| Compound | Symmetry | Method | Result |
|---|---|---|---|
| monoclinic Cs$_5$AgSe$_2$S | Cm | GGA-PBE | formation energy -0.86 eV per atom |
| orthorhombic HfTiGe$_2$Si$_2$ | F222 | GGA-PBEsol | volume 15.6 Å³ per atom |